First-principles data

At the RPBE on r²SCAN geometries level, vacancy-mediated migration of yttrium in cubic RuAl [Pm-3m, #221] (Ru-site substitutional–vacancy pair, vacancy also on the Ru site) (remark: not checked against measurements; an upper bound; activation energies built on it missed their lab check) shows a 3D migration barrier of 2.00 eV and an E$_{saddle}$,max (solute hops) − E$_{min}$ (solute–vacancy pair) of 1.08 eV. At the r²SCAN on HSE06 geometries level, the Ta$_\text{Zr}$–Ca$_\text{Zr}$ center in monoclinic ZrO$_2$ (charge -2, spin 1/2, about C1 symmetry, nucleus: Ca with 7 O at 2.22 to 2.43 Å, part of the defect, 3.31 Å from the atom with the most spin) shows a C$_Q$(⁴³Ca) of -1.62 MHz and an integrated spin magnetization in the atom's Voronoi volume of 0.001 electrons. At the r²SCAN ΔSCF level, the Y$_\text{Al}$–Ga$_\text{Al}$ center in α-Al$_2$O$_3$ [R-3c, #167] (charge -2, atom: O with 2 Al at 1.74 to 1.75 Å and 1 Y at 2.15 Å, 2.1 Å from the defect) (remark: such values missed their lab check) shows an E$_B$(O 1s) − E$_B$(O 1s, perfect crystal) of -2.69 eV, an initial-state contribution to the O 1s core-level shift relative to the perfect crystal of -2.43 eV and a final-state contribution to the O 1s core-level shift relative to the perfect crystal of -0.26 eV. At the binary-encounter-Bethe (BEB) theory on Hartree-Fock orbitals with an ωB97M-V threshold level, gaseous P(NEt2)2(OH) (name: bis(diethylamino)(hydroxy)phosphine) (remark: not checked against measurements) shows an energy of the electron-impact ionisation cross-section maximum of 77 eV. According to RPBE on r²SCAN geometries, W migration by the vacancy mechanism in HfC [Fm-3m] (on Hf's site, paired with a vacancy of Hf) (remark: not checked against measurements; a lower path may be missing; activation energies built on it missed their lab check) has a 3D migration barrier of 5.77 eV and an E$_{saddle}$,max (solute hops) − E$_{min}$ (solute–vacancy pair) of 5.77 eV. According to rev-vdW-DF2, HCOOH(ads) → COOH(ads) + H(ads) on Ir(111) at a PF$_3$ precoverage of 2.9 nm⁻² (surface cell area 1.03 nm²) (remark: this method missed its lab check on clean surfaces' barriers; any barrier to entering the layer is left out) has an apparent activation barrier, referenced to the gas-phase reactant of -0.15 eV. At the rev-vdW-DF2//r²SCAN+rVV10 level, Hf(NEtMe)4 adsorbed on hydroxylated monoclinic HfO2(-111), with 2.3 terminal OH, 2.3 bridging OH and 2.3 H2O per nm² (coverage 0.76 per nm², reacted: HfC12H33N4 (with H from the surface, on Hf and O)) (remark: not checked against measurements; other products may be lower) shows a reactive adsorption energy from the gas (negative if exothermic) of -1.96 eV. According to r²SCAN, an O atom (bonded to 2 In and 2 Zn; 2.04 Å from the defect) at an O vacancy (charge +2; the missing O was bonded to 2 In and 1 Ga; nearest metals In at 1.4 Å, In at 2.5 Å, Zn at 2.9 Å, Ga at 3.0 Å and Zn at 3.3 Å) in amorphous multicomponent oxide with In, Ga and Zn cations in a mole ratio of 5:1:3 (remark: not checked against measurements; a learned potential made the glass; includes a lasting rearrangement of the glass; without the cell's charged background, about 0.2 eV higher per unit of positive charge; with the core hole its sign may differ) has an initial-state O 1s core-level binding energy shift relative to the O average in the defect-free film of -0.06 eV and a defect-induced initial-state shift in the O 1s binding energy of the same atom of 0.08 eV. According to ωB97M-V/C-PCM//B3LYP-D4, Si–O bond cleavage in Si(OH)$_3$-OSi(OH)$_2$F (a cluster model of SiO$_2$) by H$_3$PO$_4$ in aqueous solution (plus 3 explicit H2O, etchant conc. 1 M, proceeding associatively) (remark: this method missed its lab check) has a Gibbs energy change ΔG for forming the prereaction complex from the separated reactants at 25 °C of 3.5 kJ/mol, a free energy of activation from the separated reactants to the first transition state at 25 °C (Si–O bond formation with 2 hydrogen transfers) of 69.9 kJ/mol, a Gibbs free energy of the first intermediate (adduct) relative to the separated reactants at 25 °C of 28.4 kJ/mol, a Gibbs free energy of the second intermediate (adduct) relative to the separated reactants at 25 °C of 52.2 kJ/mol, a Gibbs free energy change from the isolated reactants to the third transition state (coupled Si-O cleavage and H transfer) at 25 °C of 74.5 kJ/mol and a Gibbs free energy of the product complex relative to the separated reactants at 25 °C of 16.0 kJ/mol. According to r²SCAN, a Zn atom (bonded to 4 O; 2.74 Å from the defect) at interstitial H (charge +1; as a hydroxyl; nearest metals Ga at 2.3 Å, Zn at 2.3 Å, Zn at 2.7 Å, Ga at 2.8 Å and In at 3.0 Å) in low-density a-InGaZnO$_4$ model with ρ = 5.53 g·cm⁻³ (remark: not checked against measurements; a learned potential made the glass; without the cell's charged background, about 0.2 eV higher per unit of positive charge; with the core hole its sign may differ) has an initial-state Zn 1s core-level binding energy shift relative to the Zn average in the defect-free film of 0.08 eV and a defect-induced initial-state shift in the Zn 1s binding energy of the same atom of 0.15 eV. At the r²SCAN+rVV10 level, a bilayer of MoSiGeN4 (N-Si-N-Mo-N-Ge-N from the bottom) on MoSiGeN4 (N-Ge-N-Mo-N-Si-N from the bottom) sliding from AbBcBbA BcCaCcB to AbBcBbA CaAbAaC stacking (site order: bottom to top, uppercase = anion) (remark: this method missed its lab check) shows a Frenkel–Kontorova soliton width for a shear wall of 6.57 nm. At the TASK level, a regular Si-Si bond with added Cl near the interface of SiO2 on Si(001) (model 2) (1.9 Å into the Si from interface 1) (remark: one site in one model; the defect moves or rebonds away from this site; includes a wider rearrangement of the stack; its rebonding leaves an atom further out short of a bond; the same calculation in HSE06 missed its lab check) shows a Fermi energy relative to the Si VBM at which charge states +1 and 0 are equally stable of 0.40 eV. According to DD-r²SCAN, Au$_\text{Si}$ in zinc blende Si$_{0.5}$Ge$_{0.5}$ [F-43m, #216] (ordered alloy, ground-state structure in each charge state) (remark: the spin is unsure; not checked against measurements) has an Ω$_{rel}$ for q = -1 with E$_F$ at the valence-band maximum of 5.0 Å³, a relaxation volume at charge -1, Fermi level at the bottom of the conduction band of 7.7 Å³, a biaxial strain coefficient of the defect formation energy ((001) plane, tensile positive), lowest value over all orientations, charge state -1, Fermi energy at the valence-band edge of -187 meV/%, a max. slope of formation energy vs. (001) biaxial tensile strain across orientational variants of the defect, q = -1, E$_F$ = VBM of 40 meV/%, a strain derivative of the defect formation energy for uniaxial stress along [110] (tensile strain positive), charge state -1, E$_F$ at the VBM, minimum over defect orientations of -90 meV/% and a formation energy change per unit tensile strain under [110] uniaxial stress, highest value over orientations, q = -1, E$_F$ at the valence band maximum of 19 meV/%. According to CCSD(T)//ωB97X-D3(BJ), the gas-phase dissociative electron attachment e⁻ + ZnMe(tBu) → Zn(tBu) + CH3⁻ (remark: not checked against measurements) has a thermochemical threshold E$_{th}$(0 K) of 2.98 eV. At the r²SCAN level, hexagonal ZnO [P6$_3$mc, #186] (WZ structure, constant hydrostatic P = 4 GPa, tension ∥ [0001], other σ$_{ij}$ relaxed, σ and ε referenced to the hydrostatic state at P) shows a lateral strain ε$_{lat}$ parallel to [2-1-10] at 1% axial extension of -0.4 %, a lateral strain ε$_{lat}$ parallel to [2-1-10] at 2.5% axial extension of -0.9 %, a lateral strain ε$_{lat}$ parallel to [2-1-10] at 5% axial extension of -1.8 %, a lateral strain ε$_{lat}$ parallel to [2-1-10] at 7.5% axial extension of -2.6 %, a lateral strain ε$_{lat}$ parallel to [2-1-10] at 10% axial extension of -3.3 % and a lateral strain ε$_{lat}$ parallel to [2-1-10] at 12.5% axial extension of -4.0 %. According to r²SCAN, an O atom (bonded to 2 In and 2 Zn; 3.59 Å from the defect) at an O vacancy (charge +2; the missing O was bonded to 3 Zn; nearest metals Zn at 2.1 Å, Zn at 2.2 Å, Zn at 2.8 Å, Zn at 2.8 Å and Zn at 3.2 Å) in amorphous In-Zn-O with In:Zn = 1:2 (remark: not checked against measurements; a learned potential made the glass; without the cell's charged background, about 0.2 eV higher per unit of positive charge; with the core hole its sign may differ) has an initial-state O 1s core-level binding energy shift relative to the O average in the defect-free film of 0.46 eV and a defect-induced initial-state shift in the O 1s binding energy of the same atom of 0.12 eV. At the r²SCAN level, a single interstitial Sr atom in a-La$_2$O$_3$ (charge: +2, configurational average over supercells) (remark: a learned potential made the glass) shows a QTAIM charge of Sr at the start of migration of 1.58 e, a total spin magnetic moment at the initial NEB endpoint of 0.0 Bohr magnetons, a minimum Sr–neighbour separation at the beginning of the migration path of 2.44 Å and a strain energy of the amorphous host at the initial state of the hop of -0.22 eV. According to HSE06 ΔSCF, a Si atom (bonded to 3 Si at 2.32 to 2.36 Å and 1 Ge at 2.39 Å; 3.8 Å from the defect's centre; 7.8 Å into the Si0.75Ge0.25 from the interface) at a Ge vacancy (charge -1; spin moment 1 μB; 7.7 Å into the Si0.75Ge0.25 from the interface) in a stack of SiO2 on Si0.75Ge0.25(001) strained to Si (remark: atoms' shifts narrowly missed their lab check; one small model of the interface; the alloy is an ordered stand-in; the mean of any spin-split line; the frozen core made Si's shifts 12% too large in test molecules) has a Si 2p core-level shift relative to the same atom in the defect-free structure of -0.55 eV. At the r²SCAN level, Ia-3 In$_2$O$_3$ with 4.8×10²⁰ Mo atoms/cm³ occupying 1.56% of the In positions (periodic array of neutral dopants, site beside 6 O, at the undoped r2SCAN lattice, site symmetry -3) (remark: the same calculation in HSE06 missed its lab check; another form is close in energy, and other methods may prefer it; dopant states pin the Fermi level, so the carrier count is an estimate) shows a [m$_{opt}$(SOC) − m$_{opt}$(no SOC)]/m$_{opt}$(no SOC) for the rigid-band pristine host with the same number of electrons of 0.0 %. At the optB88-vdW//rev-vdW-DF2 level, decomposition of adsorbed Hf(NH$_3$)I$_4$ to adsorbed HfI$_4$ and adsorbed NH$_3$ on Hf/N-terminated HfN(100) (remark: this method puts whole depositions too far uphill) shows an energy change of the surface reaction, each species adsorbed on its own of -0.07 eV. According to ωB97M-V/SMD//B3LYP-D4, the Si-H bond of Si(OSiH$_3$)$_2$(SiH$_3$)-H, a model cluster for native silicon oxide, oxidized by aqueous ClO⁻ (extra explicit H2O: 3, etchant: 1 mol/L, reaction type: multistep oxidation) (remark: this method missed its lab check; only the oxidant's O transfer was searched, and its Cl transfer may be much faster) has a Gibbs energy of activation at 25 °C taken as the largest increase from the reactants or any preceding minimum of 67.1 kJ/mol, a log10 of the Eyring rate constant per bond (s⁻¹) at 25 °C and 1 M etchant of 1.0 and a dilute-limit log k at 25 °C (k = second-order Eyring rate constant per bond in M⁻¹ s⁻¹) of 1.0. According to HSE06 on r²SCAN geometries, a Ga atom (neighbours O at 1.84, 1.86 and 1.87 Å; nearest metal Zn at 2.92 Å; 1.92 Å from the defect) with the most spin in its sphere at an O vacancy holding one H (charge 0; as H on metal; the missing O was bonded to 1 In and 2 Ga; nearest metals Ga at 1.7 Å, Ga at 1.9 Å, In at 2.4 Å, Ga at 3.4 Å and Zn at 3.5 Å) in amorphous multicomponent oxide with In, Ga and Zn cations in a mole ratio of 1:4:1 (remark: not checked against measurements; a learned potential made the glass; it may ionize in a larger cell; this method's Ga and In couplings were 30 to 70% too small in two measured radicals; the isotropic part lacks core polarization; this form is never the stable one in HSE06) has an A$_{iso}$(⁶⁹Ga) of 3087 MHz, a ⁶⁹Ga principal hyperfine coupling (smallest in magnitude) of 3010 MHz, an intermediate-magnitude principal component of the gallium-69 hyperfine interaction of 3011 MHz and a ⁶⁹Ga hyperfine principal value (largest in magnitude) of 3241 MHz. According to LAK on r²SCAN geometries, a Zn atom (bonded to 4 O; 3.37 Å from the defect) at interstitial H (charge -1; as a hydroxyl; nearest metals In at 2.6 Å, Zn at 2.7 Å, In at 2.7 Å, Zn at 2.9 Å and Zn at 2.9 Å) in amorphous In-Zn oxide (In:Zn = 1:3) (remark: such values missed their lab check; a learned potential made the glass; it may ionize in a larger cell; metals trap two of the electrons, and in HSE06 such forms are almost never as stable as charge +1; includes a lasting rearrangement of the glass) has a C_Q(⁶⁷Zn) of 44.3 MHz. At the transition-state theory on r²SCAN+rVV10 level, the reaction Ge-Se + H2O → Ge-OH + H-Se of one molecule with one Ge-Se bond in vitreous GeSe (scission of one 2.4 Å bond chosen for its low-energy product, with 4 Se around the attacked germanium and 2 Ge subtending 94° at the leaving selenium) (remark: not checked against measurements; a learned potential made the glass; a higher saddle may lie on the way; no tunnelling or back reaction) shows a log10(A/s⁻¹) at 25 °C (ZPE term included in A) of 12.8, a log10(k/s⁻¹) at 400 °C, with the molecule already next to the bond of 5.5, a log10 of the reaction rate per bond in s⁻¹ at 400 °C, in equilibrium with the gas at 1 bar of -1.5, a log10(A/s⁻¹) at 400 °C (ZPE term included in A) of 12.5, a log10(k/s⁻¹) at 900 °C, with the molecule already next to the bond of 8.3 and a log10 of the reaction rate per bond in s⁻¹ at 900 °C, in equilibrium with the gas at 1 bar of 1.2.